## YScRuPt (P4mm, #99)
r2SCAN results
450 nm reflectance: 41 %
550 nm reflectance: 50 %
633 nm reflectance: 59 %
650 nm reflectance: 61 %

## Ti$_2$Pt$_3$Si$_4$ (Cmce, #64)
r2SCAN results
450 nm reflectance: 46 %
550 nm reflectance: 50 %
633 nm reflectance: 54 %
650 nm reflectance: 54 %

## Pt$_2$Au$_3$ (R-3m, #166)
r2SCAN results
450 nm reflectance: 59 %
550 nm reflectance: 65 %
633 nm reflectance: 68 %
650 nm reflectance: 69 %

## Ta$_4$GeB (P4/mcc, #124)
r2SCAN results
450 nm reflectance: 50 %
550 nm reflectance: 53 %
633 nm reflectance: 54 %
650 nm reflectance: 54 %

## MgHf$_2$Zr (P4mm, #99)
r2SCAN results
450 nm reflectance: 55 %
550 nm reflectance: 59 %
633 nm reflectance: 60 %
650 nm reflectance: 61 %

## Y$_2$OS (P4/nmm, #129)
r2SCAN results
450 nm reflectance: 44 %
550 nm reflectance: 35 %
633 nm reflectance: 46 %
650 nm reflectance: 50 %

## SrCoIrP$_2$ (I-4m2, #119)
r2SCAN results
450 nm reflectance: 37 %
550 nm reflectance: 40 %
633 nm reflectance: 47 %
650 nm reflectance: 47 %

## Ni$_4$Au$_2$Sn$_7$ (C2/m, #12)
r2SCAN results
450 nm reflectance: 58 %
550 nm reflectance: 60 %
633 nm reflectance: 60 %
650 nm reflectance: 60 %

## spinel trinickel tetrasulfide
r2SCAN results
450 nm reflectance: 49 %
550 nm reflectance: 56 %
633 nm reflectance: 59 %
650 nm reflectance: 59 %

## Mg$_3$AuGa (C2/m, #12)
r2SCAN results
450 nm reflectance: 73 %
550 nm reflectance: 76 %
633 nm reflectance: 70 %
650 nm reflectance: 69 %

## Sc$_2$Pd$_2$Al (C2/c, #15)
r2SCAN results
450 nm reflectance: 43 %
550 nm reflectance: 50 %
633 nm reflectance: 59 %
650 nm reflectance: 60 %

## DyHg (Pm-3m, #221)
r2SCAN results
450 nm reflectance: 53 %
550 nm reflectance: 49 %
633 nm reflectance: 48 %
650 nm reflectance: 48 %